At the r2SCAN ΔSCF on r2SCAN+rVV10 geometries level, a surface Zn atom (bonded to 4 O, and to N of the adsorbate; 1.1 Å below the adsorbate-free surface's top heavy atom) beside the adsorbed product of the step O-H* + Sn(iPr)(NMe2)3 → O-Sn(iPr)(NMe2)2* + HNMe2 on hydroxylated wurtzite ZnO(0001) (5.6 bridging OH/nm²) (adsorbed at an areal density of 0.92/nm²) (remark: its lab check passed, but had no case like this; the slab has an unscreened polarization field; the slab's own field lowers the top's lines by roughly 0.2 eV against the substrate's; its calibration, in a metal, may not carry over; the product may have lower forms) shows an E_B(Zn 2p3/2) (adsorbate-free surface E_vac = 0, calibrated to one experimental line) of 1023.98 eV.